{"compound": "Ga4Se3Te3", "space_group": "Cm", "system": "(010) surface, 8.1 Å film", "method": "DFT (PBEsol)", "calculated lowest direct band-gap energy E_dir [eV]": 1.369}